Calculated properties

1. initially bare bixbyite Y2O3(111), after replacing 3.1 O per nm² by 2 Br each, 1.94 nm² cell: r²SCAN+rVV10 (remark: a rebuilt layer, which a real surface needn't reach; from a provisional projection) mean ICOHP for Br-Y pairs where the added Br binds to 3 Y -2.33 eV, mean Br-Y bond order (ICOBI) for added Br bonded to 3 Y 0.37